Calculated properties

r2SCAN run on intragranular diffusion of Nb in bulk Cu (remark: this method missed its lab check) finished: activation energy including any defect formation = 1.78 eV
r2SCAN run on diffusive transport of Sn in a bulk bcc Mo matrix (remark: this method missed its lab check) finished: activation energy including any defect formation = 4.16 eV